r²SCAN on r²SCAN+rVV10 geometries gives a Ti atom (in C8H20N2Ti; bonded to 2 N, and to 2 O of the surface) of the adsorbed product of the step O-H* + O-Ti(NEt2)3* → (O)2Ti(NEt2)2* + HNEt2 (earlier: Ti(NEt2)4 binds at O-H and loses NEt2 as HNEt2) on hydroxylated anatase TiO2(001) slab with 4.7 terminally bound OH per nm² of surface (adsorbed at an areal density of 0.78/nm²) (remark: the real surface's full reconstruction is left out; the product may have lower forms) an initial-state Bader charge of Ti (no core hole) of 2.13 e, an atoms-in-molecules (AIM) charge on Ti with the core vacancy present and its charge counted of 1.89 e and an adsorbate Bader electron gain in the core-hole state (overstates charge transfer) of 0.50.